Computed values

| compound | space group | case | method | result |
|---|---|---|---|---|
| Cr4Ta4Si7 | I4/mmm | - | PBE | volume 13.8 Å^3/atom |
| monoclinic Ti<sub>5</sub>ZrN<sub>4</sub>O<sub>6</sub> | Cm | (001) biaxial strain, ε = +1% | PBE | unit-cell parameter a 10.12 Å; b-axis lattice constant 3.926 Å; c 9.921 Å; volumetric mass density 4.066 g/cm^3; average nearest-neighbour interatomic distance 1.979 Å; minimum first-shell distance around Zr 2.026 Å |